Computed values

We ran DFT-PBEsol on O at an interstitial site of the Σ5 (310)[001] symmetrical tilt boundary in CsCl-structured RhAl (one solute atom per 0.84 nm²) (remark: not checked against measurements) and found that its E_seg,min (bulk interstitial reference in RhAl, negative = bound) is -2.87 eV.